DFT results

Calculations on the (100) surface of Zr6MoRh (I4/mmm) (11.6 Å film) with BEEF-vdW yield a work function of 4.10 eV.
With r2SCAN+SOC, we obtain for the HfInSc2(110) surface (P4/mmm, #123) (thickness t = 6.9 Å) a work function of 3.79 eV.
Calculations on the Ag3Al2Au8(010) surface (Cmmm, #65) (thickness t = 7.5 Å) with HSE06 hybrid DFT (remark: doubtful: the k-mesh, or the interpolation on it, may be too coarse) yield a work function of 4.20 eV.
Calculations on the Al3Cu2Rh(101) surface (P4/mmm, #123) (thickness t = 11.4 Å) with TM yield a work function of 4.38 eV.
With SOGGA, we obtain for the (10-10) surface of Zr6SnBi2 (P-62m) (6.7 Å film) a work function of 3.69 eV.
Calculations on the Al2IrTi(100) surface (I-4m2, #119) (thickness t = 5.8 Å) with GGA-PBEsol yield a work function of 4.33 eV.
With r2SCAN+SOC, we obtain for the Nb2Si2W(100) surface (P4/mbm, #127) (thickness t = 9.8 Å) a work function of 4.40 eV.
Calculations on the NNi2Si2Sr(100) surface (I4/mmm, #139) (thickness t = 5.7 Å) with HSE06 hybrid DFT yield a work function of 3.55 eV.
With BEEF-vdW, we obtain for the In2LaY3(110) surface (Pmc21, #26) (thickness t = 4.7 Å) a work function of 3.52 eV.
With GGA-PBEsol, we obtain for the AsFeMn(10-10) surface (P-62m, #189) (thickness t = 21.4 Å) a work function of 4.28 eV.
Calculations on the Ge2LaPt(001) surface (Cmcm, #63) (thickness t = 8.8 Å) with SG4 yield a work function of 3.77 eV.
Calculations on the HfN3VZr(010) surface (Imm2, #44) (thickness t = 8.9 Å) with mBEEF yield a work function of 2.22 eV.